First-principles data

PET-OMat-S (machine-learned potential) run on VNbS5 (space group P2_1/m), sheet, 1 monolayer (remark: doubtful: it includes the strain energy of another functional's geometry) finished: E_f = -0.8 eV atom⁻¹
r²SCAN+SOC run on HgPb2S3 (space group C2/m) finished: E_f = -0.4 eV atom⁻¹
vdW-DF3-opt2 run on Mg2Ba3As4 (space group C2/m) (remark: doubtful: it includes the strain energy of another functional's geometry) finished: E_f = -1.0 eV atom⁻¹
DFT-r2SCAN run on Sn3AgNi12 (space group P4/mmm) (remark: doubtful: it includes the strain energy of another functional's geometry) finished: E_f = 0.0 eV atom⁻¹
r²SCAN-L run on ordered MoS0.5Se1.5 (space group Pm) (remark: doubtful: it includes the strain energy of another functional's geometry) finished: E_f = -0.7 eV atom⁻¹
MACE-MPA-0 (machine-learned potential) run on Co2TiZr2Si3 (space group Cmc2_1) finished: E_f = -0.8 eV atom⁻¹
DFT-PBEsol run on Sn3AlV12 (space group Fm-3) finished: E_f = -0.1 eV atom⁻¹
mBEEF run on ZnSe (space group R3m) (remark: doubtful: it includes the strain energy of another functional's geometry) finished: E_f = -0.7 eV atom⁻¹ [expt.: ZnSe (F-43m): formation enthalpy -163 kJ/mol (298 K)]
DFT-PBEsol run on Zn4Au8Fe3Mn (space group Pm-3m) finished: E_f = 0.0 eV atom⁻¹
PET-OMAD-S (machine-learned potential) run on Ti2TaGe6 (space group C222) finished: E_f = -0.5 eV atom⁻¹
PET-OMat-S (machine-learned potential) run on Ag8Ti (space group I4/mmm) finished: E_f = 0.1 eV atom⁻¹
PET-OMAD-S (machine-learned potential) run on Sc4Ti4Si3Ge (space group I4mm) finished: E_f = -0.8 eV atom⁻¹